First-principles data

optB88-vdW predicts that cubic Li8OS3 (Pm-3m) (remark: doubtful: the cell and its end members may not have kept one structure) has a Li2S–Li2O mixing energy (Fm-3m endmembers as reference) of 77.92 meV atom⁻¹.